| crystal | space group | functional | calculated band gap [eV] |
|---|---|---|---|
| BaGeMoO5 | C2/c | HSE | 1.21 |
| monoclinic CsRbMnBr4 | P21/m, #11 | HSE | 4.68 |